DFT results

crystal, symmetry, theory, ratio of absorption cross-section to particle volume for a small sphere suspended in water at wavelengths of 400 to 700 nm [μm²/μm³], ratio of absorption cross-section to particle volume for a small sphere suspended in water at wavelengths of 700 to 1350 nm [μm²/μm³]
Nb5Zn, Cmmm, r2SCAN, 12, 3.5
In2Pt4Y3, #12, r2SCAN, 23, 5.5
rock-salt ErSb, Fm-3m, r2SCAN+rVV10, 12, 4.5
Ga5Y3, #63, r2SCAN, 16, 5.7
Zn3Ba5, #123, r2SCAN+rVV10, 38, 7.6
Pd2Ag3Au4, C2/m, r2SCAN, 25, 5.3
YCo4Zn, F-43m, r2SCAN, 18, 4.2
RuCrO4, #65, r2SCAN+U, 14, 10